First-principles data

vacuum-separated ZrO$_2$ (100) slab containing 8 cation planes and constructed from the tetragonal structure (space group P42/nmc), indexing cell: 3.6 × 3.6 × 5.2 Å, surface substitution: O → 2 F, count on each face: 3 per 37 Å² cell; LDA on r2SCAN+rVV10 geometries (remark: not checked against measurements; it may have no barrier to the lower form; rough, as the bare film leaves this phase; only metastable); ΔE$_{rxn}$ per O exchanged for 2 F (clean-slab reference, HF consumed, H$_2$O formed, negative if favored): -1.784 eV
the gas-phase reaction CCl4 → CCl3 + Cl; a collision-limit estimate on CCSD(T)//PBE0-D3(BJ) (remark: not checked against measurements); log10 k$_∞$ (s⁻¹), upper bound, 200 °C: -13.0; log10 k$_∞$ (s⁻¹), upper bound, 300 °C: -7.6; log10 k$_∞$ (s⁻¹), upper bound, 400 °C: -3.8
wz-CoO(0001) with 5.7 bridging OH nm⁻², as a model of the native oxide on cobalt, full inhibitor layer of acetic acid (bound by AcOH + OH* → C2H3O2* + H2O), in-plane cell area 1.40 nm², areal density of 5.7 molecules/nm²; r2SCAN+rVV10; vacuum-aligned highest occupied level of the slab: -3.92 eV; slab CBM position on the absolute (vacuum) energy scale: -2.89 eV
reaction Ru(chd)(CO)3* → Ru(cyclo[CH2CHCHCHCHCH])(CO)3* + H* on Ru(0001) precovered with 7.5 NH per nm², 1.59 nm² cell, chd: 1,3-cyclohexadiene; rev-vdW-DF2 (remark: this method missed its lab check on clean surfaces' barriers; a lower path, on which other bonds change too, may exist); activation energy from the adsorbed reactant: 1.64 eV; saddle-point energy with respect to the gaseous reactant: -1.27 eV; E$_{TS}$(covered) − E$_{TS}$(clean), both relative to the gas phase: 1.92 eV
titanium disilicide (Fddd), vanadium atom occupying a Si lattice site, a < b < c; LAK + defect scattering theory (remark: not checked against measurements); average residual resistivity per at.% over crystal directions, dilute limit: 24.2 μΩ cm per at.%
rutile titanium dioxide (P4$_2$/mnm), Ti monovacancy (VTi), charge -3, spin 1/2, about C1 symmetry, nucleus: Ti with 6 O at 1.75 to 2.14 Å, 1.98 Å from the atom with the most spin; HSE06 (remark: this charge is never the stable one); isotropic part of the ⁴⁷Ti hyperfine tensor: 4.35 MHz; A$_{dip}$(⁴⁷Ti) (A∥ = A$_{iso}$ + 2A_dip): 0.22 MHz; spin-up minus spin-down electron count in the atom's Voronoi cell: -0.024 electrons; s contribution to the site's PAW-sphere spin magnetisation: -0.002 electrons; atomic p spin population ρ$_p$ (PAW sphere): -0.003 electrons; d-projected spin magnetization within the atom's PAW sphere: -0.025 electrons
uncovered (111) face of rhodium, O atom (in CO; bonded to C; one of 2 alike) of reacted dicobalt hexacarbonyl tert-butylacetylene (split into C10H10Co2O4 (on Rh) and 2 × CO (on Rh)), areal coverage of 1.01 per square nanometer; PBEsol ΔSCF on r2SCAN+rVV10 geometries (remark: not checked against measurements; other products may be lower); core-level O 1s binding-energy shift (relative to O bonded to C in gaseous CCTBA, after adding the adsorbate-free surface's work function): -3.81 eV
the gas-phase reaction SiH2(NHtBu)2 + HF → SiH2F(NHtBu) + tBuNH2; transition-state theory on r2SCAN-D4//PBE0-D3(BJ) (remark: not checked against measurements; the barrier from the reactants' complex may be much higher); log10(k$_{obs}$/s⁻¹) under pseudo-first-order conditions, 100 Pa co-reactant, 200 °C: 3.0; log10(k$_{obs}$/s⁻¹) under pseudo-first-order conditions, 100 Pa co-reactant, 300 °C: 2.8; log10(k$_{obs}$/s⁻¹) under pseudo-first-order conditions, 100 Pa co-reactant, 400 °C: 2.7
an adlayer of C6H6 on Mo(110), 1.75 nm² cell; rev-vdW-DF2 (remark: not checked against measurements); mean adsorption energy per adsorbate at 0.6 per nm² (negative values mean binding): -2.59 eV; mean adsorption energy per adsorbate at 1.1 per nm² (negative values mean binding): -2.55 eV; mean adsorption energy per adsorbate at 1.7 per nm² (negative values mean binding): -2.50 eV; mean adsorption energy per adsorbate at 2.3 per nm² (negative values mean binding): -2.44 eV; mean adsorption energy per adsorbate at 2.9 per nm² (negative values mean binding): -1.90 eV
Si$_{0.5}$Ge$_{0.5}$(100)(2×1) with one F per dimer atom, etch step (*Si)GeF3 + *Si-F → *Si + *Si + GeF4(g) (GeF4 leaving, with a neighbour's F; once the site has reacted with 2 F2), four-coordinate germanium site, initial bond distances 1.70, 1.74 and 1.75 Å to fluorine and 2.38 Å to silicon, 1.22 nm² cell; RPBE//r2SCAN+rVV10 (remark: not checked against measurements; one random arrangement of the alloy; other bonds change too); ΔE$_{rxn}$ before desorption of the products: 1.31 eV
RuAl (CsCl structure) Σ3 (112)[1$\bar{1}$0] STGB containing interstitial O, solute coverage of 1.15 nm⁻²; r2SCAN + Landauer transport (remark: this method missed its lab check on pure metals' clean boundaries); solute-induced increase in specific grain boundary resistance: 0.118 fΩ m²; resistance–area product (RA): 0.773 fΩ m²; mean electron reflection probability: 51.3 %; ballistic Landauer conductance per unit area: 0.6638 ×10¹⁵ S/m²
Ba-doped SrTiO$_3$ perovskite (3 Ba replacing Sr per 4 f.u.), lowest arrangement found, (001) film at +1% biaxial strain, space group Pmm2, pseudocubic axes a ≤ b, single domain at 0 K and fixed strain; LDA (remark: the same calculation in r2SCAN+rVV10 missed its lab check; for one orientation of the dopants; the cell is polar, so this may be a frozen ferroelectric's response; omits the quantum motion that keeps real SrTiO3 non-polar); secant permittivity along the film normal between ±1 MV/cm: 150; electric-field-induced polarisation normal to the film plane at 1 MV/cm: 13.22 μC/cm2; ESD (1 MV/cm, field normal to film): 5.48 J/cm³
4L WSe$_2$ (AbA/BcB/CbC/BcB), sites labeled bottom to top, uppercase for anions and lowercase for cations; r2SCAN+rVV10; distance between neighboring atomic planes at the interface of layers 1 and 2 from the bottom: 3.274 Å; distance between neighboring atomic planes at the interface of layers 2 and 3 from the bottom: 3.256 Å; distance between neighboring atomic planes at the interface of layers 3 and 4 from the bottom: 3.259 Å
the gas-phase reaction NbO(NH2)3 → NbO(NH2)2 + NH2; PBE0-D3(BJ); reactant Nb-N distance to the leaving group: 1.987 Å; cumulative Wiberg-Mayer bond order of the leaving ligand to the remaining fragment: 0.98; relaxed force constant of the breaking bond: 335 N/m; q$_{Bader}$(LG), reactant (LG = leaving group): -0.54 e; electronic bond dissociation energy without fragment relaxation: 427 kJ mol⁻¹
amorphous Al$_2$O$_3$ with 5.4 HF nm⁻² adsorbed on the clean surface, cell area 1.11 nm²; r2SCAN+rVV10 (remark: a rebuilt layer, which a real surface needn't reach; one patch of a glass that a learned potential made; the slab may be too thin); mean net atomic charge (Bader) before modification, surface O that gains 1 added H neighbors: -1.70 e; mean net atomic charge (Bader) after modification, surface O with 1 added H neighbors: -1.51 e; mean interatomic distance, prior to modification, along the O–Al back bonds that stay intact, for surface O binding 1 added H: 1.727 Å; final mean length of surviving O–Al back bonds at surface O coordinated by 1 added H: 1.850 Å
amorphous In-Ga-Zn oxide (In:Ga:Zn = 3:1:1), In atom (bonded to 5 O and 1 H; to 5 O without the defect; 2.00 Å from the defect) at an O vacancy holding one H (charge -1; as H on metal; the missing O was bonded to 2 In and 1 Zn; nearest metals Ga at 1.1 Å, Zn at 1.8 Å, Zn at 2.0 Å, In at 3.3 Å and Zn at 3.4 Å); HSE06 on r2SCAN geometries (remark: such values missed their lab check, which had only other elements; a learned potential made the glass; it may ionize in a larger cell; metals trap two of the electrons, and in HSE06 such forms are almost never as stable as charge +1; the sign means little, as η is near 1); ¹¹⁵In nuclear quadrupole coupling constant (C_Q): -140 MHz
gas-phase reaction ZnCl(O2CH) → ZnHCl + CO2; ωB97M(2)//PBE0-D3(BJ) (remark: not checked against measurements); reaction enthalpy ΔH$_r$ at T = 298 K: 49.3 kJ mol⁻¹
gas-phase reaction e + ICN → CN + I⁺ + 2e, parent molecule: cyanogen iodide; ωB97M-V//ωB97X-D3(BJ); 0 K thermochemical limit for the reaction: 13.80 eV
Si-O cleavage in Si(OH)$_3$-OPO(OH)$_2$ (cluster model of PSG, etchant: H$_3$PO$_4$, solvent: water), 3 additional explicit water molecules, 1 M etchant, associative mechanism; PBE0-D3(BJ)/SMD//B3LYP-D4 (remark: this method missed its lab check; the change with temperature is unreliable); lg(k/s⁻¹) per bond from Eyring theory at 80 °C and c(etchant) = 1 mol/L: 7.5; lg(k/s⁻¹) per bond from Eyring theory at 160 °C and c(etchant) = 1 mol/L: 7.2
adsorbed CH$_2$ on amorphous SiO$_2$ at an OH coverage of 4.1 groups per nm², not dissociated, surface concentration 0.69E14 cm-2; RPBE-D3//r2SCAN+rVV10 (remark: the same calculation in r2SCAN+rVV10 missed its lab check; one small patch, and a learned potential made the glass; the surface is metastable, as it has a lower form; at best metastable, as a reacted form is lower in r2SCAN+rVV10); adsorbate binding energy E$_b$ (more negative = stronger binding): -0.17 eV
the reaction CH3CH(CH3)NC(CH3)NC(CH2)CH2* → CH3C(CH3)NC(CH3)NC(CH2)CH2* + H* on Cu(111); r2SCAN+rVV10//rev-vdW-DF2 (remark: not checked against measurements); reaction energy E$_{rxn}$, non-interacting separate adsorbates: 0.79 eV
bare monoclinic-phase HfO$_2$ (001) substrate, surface Hf atom (bonded to 6 O, and to O of the adsorbate; 1.1 Å below the adsorbate-free surface's top heavy atom) beside reacted acetylacetone (enol) (split into C5H7O2 (on Hf) and H (on O)), areal coverage of 0.95 per square nanometer; r2SCAN ΔSCF on r2SCAN+rVV10 geometries (remark: its lab check passed, but had no case like this; the surface is metastable, as it has a lower form; other products may be lower; less sure for a transition metal in a compound); ΔE$_B$(Hf 4f7/2) relative to the substrate line: -0.05 eV; ΔBE_initial(Hf 4f7/2) vs. substrate peak: -0.14 eV; Hf 4f7/2 XPS shift due to final-state effects, measured from the substrate's own peak: 0.09 eV
gaseous PtO(OH)2, name: dihydroxooxoplatinum; binary-encounter-Bethe (BEB) theory on Hartree-Fock orbitals with an ωB97M-V threshold (remark: not checked against measurements; Hartree-Fock's electronic state may differ from DFT's); electron-impact total ionization cross section (TICS) at 10 eV: 0.0277 Å²; electron-impact total ionization cross section (TICS) at 12 eV: 0.194 Å²; electron-impact total ionization cross section (TICS) at 15 eV: 0.734 Å²; electron-impact total ionization cross section (TICS) at 20 eV: 2.32 Å²; electron-impact total ionization cross section (TICS) at 30 eV: 5.33 Å²; electron-impact total ionization cross section (TICS) at 50 eV: 8.23 Å²
gallium phosphide (P6$_3$mc), glide on (0001) with slip vector 1/3[2$\bar{1}$$\bar{1}$0], on the shuffle plane; LDA on r2SCAN geometries (remark: not checked against measurements); unstable stacking fault energy γ$_{usf}$ with relaxation only normal to the slip plane: 1486 mJ/m²
gas-phase ligand-exchange reaction TaCl$_5$ + AlI$_3$ → TaCl$_4$I + AlClI$_2$; ωB97M-V//ωB97X-D3(BJ) (remark: not checked against measurements); enthalpy change of the reaction at 298 K: 5.1 kJ mol⁻¹; Gibbs free energy of reaction at 100 °C and 1 bar: -2.2 kJ mol⁻¹; Gibbs free energy of reaction at 200 °C and 1 bar: -4.2 kJ mol⁻¹; Gibbs free energy of reaction at 300 °C and 1 bar: -6.2 kJ mol⁻¹; Gibbs free energy of reaction at 400 °C and 1 bar: -8.2 kJ mol⁻¹
a single B adatom on Ag(111); RPBE (remark: the same calculation in r2SCAN+rVV10 missed its lab check on barriers); lowest-barrier direction's hop activation energy: 0.044 eV
YAG (YAG), Ge atom occupying an Al lattice site (GeAl), 24d Wyckoff site, 4 O neighbors at an average of 1.77 Å, most favourable growth conditions, Δμ_Ge = 0 eV and Δμ_Al = -4.01 eV relative to the elemental phases; r2SCAN with HSE06 band edges (remark: not checked against measurements); E$_{form}$ at the VBM (q = +1): -3.48 eV; E$_{form}$ at the VBM (q = -1): 7.07 eV; defect formation energy E^f for a mid-gap Fermi level: -0.36 eV
defect complex V_O + 2 H near the heterointerface of an amorphous Al$_2$O$_3$ film on amorphous InGaZnO$_4$, distance from interface 2 into the amorphous InGaZnO$_4$: 0.7 Å; HSE06 (remark: one site in one model; not checked against measurements); E$_b$ relative to 2 free H atoms (positive if bound), at fixed charge q = +1: 4.52 eV; E$_b$ relative to 2 free H atoms (positive if bound), at fixed charge q = 0: 4.94 eV
the gas-phase dissociative electron attachment e⁻ + LaBr2(NH2) → LaBr2⁻ + NH2; B2GP-PLYP-D3(BJ)//ωB97X-D3(BJ) (remark: not checked against measurements); 0 K thermochemical limit for the reaction: 2.75 eV
Ni$_3$Sb (Pmmn), structure optimized with r2SCAN, axes chosen so that b > c > a; HSE06 + Boltzmann transport with a constant mean free path (remark: not checked against measurements); transverse orbital magnetoresistance Δρ/ρ at Bλ = 100 T nm (averaged over three axes): 1.6 %; transverse orbital magnetoresistance Δρ/ρ at Bλ = 1000 T nm (averaged over three axes): 34 %; orbital contribution to the longitudinal magnetoresistance at Bλ = 100 T nm, averaged over x, y and z: 1.1 %; orbital contribution to the longitudinal magnetoresistance at Bλ = 1000 T nm, averaged over x, y and z: 19 %
reaction IrF* → Ir* + F* on Ir(111) precovered with 3.9 CO per nm², A = 1.03 nm²; harmonic transition-state theory on r2SCAN+rVV10//rev-vdW-DF2 (remark: the same calculation in rev-vdW-DF2 missed its lab check on clean surfaces' barriers); log10(k$_f$/s⁻¹) at 200 °C: -2.2; log10(k$_f$/s⁻¹) at 300 °C: 0.5; log10(k$_f$/s⁻¹) at 400 °C: 2.4
Al$_2$O$_3$ film on the Ga-terminated GaAs(001) substrate, Ga atom (bonded to 2 O at 1.85 to 1.95 Å and 2 As at 2.46 to 2.48 Å; 0.5 Å into the GaAs from the interface) in a stack; HSE06 (remark: one small model of the interface); gallium partial atomic charge (IAO scheme, ground state): 0.68 e